Simulation summary

## Sn$_{2}$HfGeO$_{8}$ (space group No. 47), biaxially strained by -1.6% in the (100) plane
MACE-MPA-0 (machine-learned potential) results
energy relative to the unstrained cell: 5.963 meV/atom
mean in-plane stress, positive in tension: -5.113 GPa

## ordered Ge$_{0.25}$Si$_{0.75}$O$_{2}$ (space group No. 65), biaxially strained by +0.8% in the (001) plane
rigid-ion Morse (force field) results
energy relative to the unstrained cell: 1.444 meV/atom
mean in-plane stress, positive in tension: 3.260 GPa

## ordered CdS$_{0.5}$Se$_{0.5}$ (space group No. 156), uniaxial strain ε = +3% along [0001]
GGA-PBE results
energy relative to the unstrained cell: 4.397 meV/atom
uniaxial stress, positive in tension: 1.858 GPa

## BiVC$_{2}$ (bismuth vanadium carbide) (space group No. 186), biaxially strained by +1.2% in the (0001) plane
SevenNet-0+D3(BJ) (machine-learned potential) results
remark: doubtful: it relaxed to a cell whose proportions differ from the given one's by over 8%
energy relative to the unstrained cell: 2.021 meV/atom
mean in-plane stress, positive in tension: 1.839 GPa

## ordered Sn$_{0.5}$Ge$_{0.25}$Si$_{0.25}$ (space group No. 115), uniaxial strain ε = -1% along [110]
LAK results
energy relative to the unstrained cell: 0.679 meV/atom
uniaxial stress, positive in tension: -0.735 GPa

## rocksalt PbTe (space group No. 225), +2% biaxial strain in (001), no Poisson relaxation
GFN1-xTB (tight binding) results
energy relative to the unstrained cell: 21.78 meV/atom
mean in-plane stress, positive in tension: 5.466 GPa

## ordered Ta$_{0.5}$Nb$_{1.5}$Se$_{3}$ (space group No. 6), biaxially strained by -1% in the (001) plane
PET-OMat-S (machine-learned potential) results
energy relative to the unstrained cell: 1.271 meV/atom
mean in-plane stress, positive in tension: -1.004 GPa

## EuZn$_{2}$Ge$_{2}$ (europium zinc germanide) (space group No. 129), +4.5% biaxial strain in (110), no Poisson relaxation
PET-OMat-S (machine-learned potential) results
energy relative to the unstrained cell: 32.38 meV/atom
mean in-plane stress, positive in tension: 5.092 GPa

## corundum-type Cr$_{2}$O$_{3}$, biaxially strained by +0.5% in the (0001) plane
PET-OMat-S (machine-learned potential) results
energy relative to the unstrained cell: 0.571 meV/atom
mean in-plane stress, positive in tension: 1.772 GPa

## ordered PbTe$_{0.75}$Se$_{0.25}$ (space group No. 221), uniaxial strain ε = -1% along [110]
PET-MAD-S 1.6 (machine-learned potential) results
energy relative to the unstrained cell: 0.303 meV/atom
uniaxial stress, positive in tension: -0.309 GPa

## PbGe (lead germanide) (space group No. 216), uniaxial strain ε = -1.6% along [111]
PET-OMAD-S (machine-learned potential) results
energy relative to the unstrained cell: 1.237 meV/atom
uniaxial stress, positive in tension: -0.758 GPa

## half-Heusler BiNiSc, biaxially strained by -2.4% in the (001) plane
DFT-LDA results
energy relative to the unstrained cell: 16.68 meV/atom
mean in-plane stress, positive in tension: -6.098 GPa

## Nb$_{3}$Sb (niobium antimonide) (space group No. 223), uniaxial strain ε = -1.6% along [001]
PET-OMat-S (machine-learned potential) results
energy relative to the unstrained cell: 2.436 meV/atom
uniaxial stress, positive in tension: -2.773 GPa

## NbWReS$_{6}$ (niobium tungsten rhenium sulfide), isolated sheet, +0.5% in-plane uniaxial strain perpendicular to the shortest lattice vector
PET-MAD-S 1.6+D3(BJ) (machine-learned potential) results
energy relative to the unstrained cell: 0.322 meV/atom
uniaxial stress, positive in tension: 0.608 N/m

## ordered In$_{0.5}$Ga$_{1.5}$O$_{3}$ (space group No. 8), biaxially strained by +4.5% in the (010) plane
GFN1-xTB (tight binding) results
energy relative to the unstrained cell: 31.04 meV/atom
mean in-plane stress, positive in tension: 8.608 GPa

## Rb$_{4}$Si$_{2}$GeCS$_{2}$ (space group No. 8), uniaxial strain ε = +2.4% along [100]
GGA-PBE results
energy relative to the unstrained cell: 1.283 meV/atom
uniaxial stress, positive in tension: 0.600 GPa

## Mg2Cd2SeTe3 (space group Fmm2), +2.4% biaxial strain in the (001) plane
PET-OMAD-S+D3(BJ) (machine-learned potential) results
energy relative to the unstrained cell: 3.347 meV/atom
mean in-plane stress, positive in tension: 0.741 GPa

## PtSn$_{2}$Nb$_{2}$S$_{10}$ (platinum tin niobium sulfide) (space group No. 8), strained +3% in shear between [001] and [010]
PBE+D3(BJ) results
remark: doubtful: the cells may differ in a second way, such as a distortion that only some of them made, so their differences needn't come from the stated change
energy relative to the unstrained cell: 0.862 meV/atom
shear stress: 0.891 GPa

## AlNbO4 (space group Cmmm), +1.6% biaxial strain in the (010) plane
MACE-MPA-0 (machine-learned potential) results
energy relative to the unstrained cell: 7.895 meV/atom
mean in-plane stress, positive in tension: 7.222 GPa

## Cu2TlSe2O10 (space group C2/m), -3% biaxial strain in the (001) plane
GGA-PBEsol results
remark: doubtful
energy relative to the unstrained cell: 5.137 meV/atom
mean in-plane stress, positive in tension: -1.631 GPa

## VO$_{2}$ (vanadium oxide) (space group No. 62), strained +3.6% in shear between [100] and [001]
MACE-MPA-0 (machine-learned potential) results
remark: doubtful: it relaxed to a cell whose proportions differ from the given one's by over 8%
energy relative to the unstrained cell: 1.429 meV/atom
shear stress: 0.747 GPa

## Mg$_{3}$CuO$_{4}$ (magnesium copper oxide) (space group No. 221), biaxially strained by -0.5% in the (001) plane
PET-OMat-S (machine-learned potential) results
energy relative to the unstrained cell: 0.401 meV/atom
mean in-plane stress, positive in tension: -1.385 GPa

## ordered Si$_{0.5}$Ge$_{0.5}$ (space group No. 8), biaxially strained by +2.4% in the (001) plane
Tersoff (force field) results
energy relative to the unstrained cell: 12.52 meV/atom
mean in-plane stress, positive in tension: 3.809 GPa

## SnSSe (space group No. 10), uniaxial strain ε = +3% along [001]
PBE+D3(BJ) results
energy relative to the unstrained cell: 6.317 meV/atom
uniaxial stress, positive in tension: 2.792 GPa